Crystal & Space group & System & Theory & Remark & Calculated electronic band gap [eV] & expt. \\
\hline
zinc-blende gallium mononitride & No. 216 & -2.4% axial strain in the [110] direction & GW (G0W0@PBEsol) & - & 2.86 & unstrained GaN (cubic, F-43m): band gap = 3.3 eV \\
BaCdH4F8 & F222 & - & DFT-r2SCAN & - & 6.54 & - \\
AgCuCdSiSe4 & No. 82 & - & DFT-r2SCAN & - & 0.66 & - \\
Mg2Zn2S3Te & R3m & - & DFT-HSE06 & - & 1.26 & - \\
burnt lime & - & - & DFT-r2SCAN & - & 4.19 & band gap = 6.9 eV (direct, from optical data) \\
VAl2Fe & No. 119 & - & DFT-PBEsol & - & 0.00 & - \\
MgYPd & Pnma & - & MS1 & - & 0.00 & - \\
Pd8SeS & No. 81 & +1.6% axial strain in the [100] direction & BEEF-vdW & - & 0.00 & - \\
HgGe2SnSe4 & No. 65 & lattice fixed to that of HgGe2SnS4 & DFT-HSE06 & - & 0.00 & - \\
NiTi2Te4 & C2/m & - & r2SCAN+rVV10 & - & 0.00 & - \\
MoSn3S6Se2 & Pm & - & DFT-HSE06 & - & 0.00 & - \\
Sr4Al5La & No. 123 & lattice fixed to that of Sr4Mg5La & DFT-HSE06 & - & 0.00 & - \\
SmMn2Sn2 & No. 139 & lattice fixed to that of SmMn2Ge2 & PBEsol+DMFT & 4f levels left out & 0.00 & - \\
TiSHCl & No. 160 & - & B1WC & - & 2.24 & - \\
CsCl-type CaHg & Pm-3m & - & v2-sregTM & - & 0.00 & band gap = 0 eV (B2 (CsCl type), a metal, no gap) \\
lithium hexafluorostannate & No. 146 & - & DFT-HSE06 & - & 7.92 & - \\